Computed values

With ωB97M-V//r²SCAN+rVV10, we obtain for H2Se on a free-standing MoS2 monolayer (molecular adsorption, coverage 0.72 nm⁻²) (remark: not checked against measurements) an adsorption energy, negative when adsorption is favourable of -0.21 eV.
With a collision-limit estimate on ωB97M(2)//PBE0-D3(BJ), we obtain for the gas-phase reaction MoCl4(thf)2 → MoCl3(thf)2 + Cl (thf: tetrahydrofuran) (remark: not checked against measurements) an upper bound on log10(k∞/s⁻¹) at 200 °C of -14.3, an upper bound on log10(k∞/s⁻¹) at 300 °C of -8.7 and an upper bound on log10(k∞/s⁻¹) at 400 °C of -4.9.